| formula | symmetry | case | theory | result |
|---|---|---|---|---|
| MgMnPt2 | Pmmm, #47 | uniaxially strained by +2.25% along [110], zero transverse strain | r2SCAN meta-GGA | density of states within about 0.4 eV of the Fermi level 0.282 states/eV per atom; highest zone-centre vibration of the computed cell 293.5 cm⁻¹; largest spin moment on one atom 4.245 μB; energy relative to the unstrained cell 5.448 meV/atom; uniaxial stress, positive in tension 4.961 GPa |
| Cd2SnPbBi4 | I-4, #82 | - | DFT (PBEsol) | density of states within about 0.4 eV of the Fermi level 0.231 states/eV per atom; highest zone-centre vibration of the computed cell 144.5 cm⁻¹; energy of mixing from CdSnBi2 and CdPbBi2 in the I-42d structure -0.334 meV/atom |